DFT results

Crystal & Space group & Case & Functional & Result \\
\hline
CdHgTe2 & P-4m2 & 3 + 3 superlattice & TPSSh & computed band gap 0.5 eV \\
stannite Cu$_2$CdSnS$_4$ & - & at a pressure of 1.5 GPa & DFT (PBEsol) & average volume per atom 20 Å^3/atom \\